First-principles data

formula  symmetry  case  method  remark  result
FePtCo$_{14}$  Amm2  -  PET-OMat-S (machine-learned potential)  -  lowest optical phonon at the zone centre (negative if imaginary) 92.61 cm⁻¹
Sc$_{2}$N$_{3}$  P$\bar{3}$m1  using the U$_{2}$N$_{3}$ cell parameters  LDA  -  lowest optical phonon at the zone centre (negative if imaginary) -183.9 cm⁻¹
ScNbMn$_{2}$  P4/mmm  -  SevenNet-0 (machine-learned potential)  -  lowest optical phonon at the zone centre (negative if imaginary) 95.09 cm⁻¹
Cu2HgSnS2Te2  Fmm2  -  MACE-MPA-0 (machine-learned potential)  -  lowest optical phonon at the zone centre (negative if imaginary) 31.42 cm⁻¹
LuAuTe2  R-3m  -  PBEsol  -  lowest optical phonon at the zone centre (negative if imaginary) 15.50 cm⁻¹
ZnSnO3  P4/mbm  -  MACE-MPA-0 (machine-learned potential)  -  lowest optical phonon at the zone centre (negative if imaginary) -175.4 cm⁻¹
AuPd$_{4}$  Immm  -  PET-OMat-S (machine-learned potential)  -  lowest optical phonon at the zone centre (negative if imaginary) 61.29 cm⁻¹
P4SO6  P21/c  -  HSE06+D3(BJ)  -  lowest optical phonon at the zone centre (negative if imaginary) 40.60 cm⁻¹
Ag8Al  I4/mmm  -  PET-OMat-S (machine-learned potential)  -  lowest optical phonon at the zone centre (negative if imaginary) 73.06 cm⁻¹
Hf$_{8}$Ru$_{3}$Pt  P4/mmm  -  PBEsol  -  lowest optical phonon at the zone centre (negative if imaginary) 35.22 cm⁻¹
2H-cadmium iodide  -  -  r2SCAN+rVV10  -  lowest optical phonon at the zone centre (negative if imaginary) 57.61 cm⁻¹
In$_{4}$S$_{2}$Se$_{3}$Te  Pm  -  rev-vdW-DF2  -  lowest optical phonon at the zone centre (negative if imaginary) -27.86 cm⁻¹; reflectance at 589 nm 35.55 %; refractive index at 589 nm 3.770; extinction coefficient at 589 nm 0.801; refractive index at 193 nm 1.660; extinction coefficient at 193 nm 2.113
CaAg2SnS4  I222  -  PET-OMAD-S (machine-learned potential)  doubtful: it relaxed to a cell whose proportions differ from the given one's by over 8%  lowest optical phonon at the zone centre (negative if imaginary) 46.97 cm⁻¹
Ti$_{6}$MnSb$_{2}$  P$\bar{6}$2m  -  PET-OMat-S (machine-learned potential)  -  lowest optical phonon at the zone centre (negative if imaginary) 91.24 cm⁻¹
Cs$_{2}$ScCl$_{5}$  P4/mmm  -  PBEsol  -  lowest optical phonon at the zone centre (negative if imaginary) 39.02 cm⁻¹; mean electronic relative permittivity 2.777; long-wavelength refractive index (mean over directions) 1.666; birefringence (extraordinary less ordinary index) 0.063
C5H4N2O2  P21/m  at 4 GPa  rVV10  -  lowest optical phonon at the zone centre (negative if imaginary) 49.97 cm⁻¹
Ti$_{7}$AlN$_{2}$  Fm$\bar{3}$m  -  MACE-MPA-0 (machine-learned potential)  -  lowest optical phonon at the zone centre (negative if imaginary) 99.83 cm⁻¹
NbS$_{2}$ (niobium disulfide)  -  2D form, uniaxial strain of +2% in the sheet plane, transverse to the shortest primitive vector  PET-OMat-S (machine-learned potential)  -  lowest optical phonon at the zone centre (negative if imaginary) 173.1 cm⁻¹
Pd3Au2Al  Cmmm  -  PET-OMat-S (machine-learned potential)  -  lowest optical phonon at the zone centre (negative if imaginary) 50.81 cm⁻¹
CoNi7B4  Cmm2  -  PBEsol  -  lowest optical phonon at the zone centre (negative if imaginary) 126.0 cm⁻¹
Mn5B3  I4/mcm  -  MACE-MPA-0 (machine-learned potential)  -  lowest optical phonon at the zone centre (negative if imaginary) 148.0 cm⁻¹
HfZrO$_{4}$ (HZO)  P$\bar{4}$m2  (001) in-plane biaxial strain of +2.4%  PBEsol  doubtful  lowest optical phonon at the zone centre (negative if imaginary) -35.39 cm⁻¹
CdSnZnSe3  P3m1  -  PET-OMat-S (machine-learned potential)  -  lowest optical phonon at the zone centre (negative if imaginary) -34.91 cm⁻¹
Fe$_{2}$Ru$_{4}$InGa  P4/mmm  -  SevenNet-l3i5 (machine-learned potential)  -  lowest optical phonon at the zone centre (negative if imaginary) 17.95 cm⁻¹
CaSnC$_{2}$O$_{6}$  R$\bar{3}$  -  PBEsol  -  lowest optical phonon at the zone centre (negative if imaginary) 29.56 cm⁻¹; mean electronic relative permittivity 3.634; long-wavelength refractive index (mean over directions) 1.906; birefringence (extraordinary less ordinary index) -0.298
Rb$_{2}$TiClBr$_{5}$  I4mm  -  PBEsol  -  lowest optical phonon at the zone centre (negative if imaginary) 12.77 cm⁻¹; mean electronic relative permittivity 4.202; onset of strong absorption (10 per μm) 1.814 eV; reflectance at 589 nm 26.30 %; refractive index at 589 nm 2.372; extinction coefficient at 589 nm 1.226
Mn$_{4}$FePt$_{3}$  Pmmm  -  SevenNet-l3i5 (machine-learned potential)  doubtful: it relaxed to a cell whose proportions differ from the given one's by over 8%  lowest optical phonon at the zone centre (negative if imaginary) -56.56 cm⁻¹
PtAuAs$_{2}$  P$\bar{3}$m1  -  LDA  -  lowest optical phonon at the zone centre (negative if imaginary) 40.11 cm⁻¹
Na$_{2}$CdSTe  P3m1  -  PET-OMat-S (machine-learned potential)  -  lowest optical phonon at the zone centre (negative if imaginary) 70.57 cm⁻¹
SnAsO$_{4}$  I$\bar{4}$m2  -  MACE-MPA-0 (machine-learned potential)  -  lowest optical phonon at the zone centre (negative if imaginary) -44.96 cm⁻¹
C$_{10}$H$_{12}$N$_{2}$O$_{8}$Te$_{2}$  P$\bar{1}$  -  rVV10  -  lowest optical phonon at the zone centre (negative if imaginary) 40.37 cm⁻¹
In$_{2}$Pb  Fm$\bar{3}$m  -  PBEsol  -  lowest optical phonon at the zone centre (negative if imaginary) 81.86 cm⁻¹